Simulation summary

CuCoCa2N (P4/mmm) | r2SCAN | mean spins by Hirshfeld partitioning (Co): 1.22 μB
Ni3Sn4 (100) grown on Ti2AlN (0001) | r2SCAN+rVV10 (remark: the work of separation and contact potential missed their lab checks) | work of separation: 3.48 J/m² | contact potential: -0.38 eV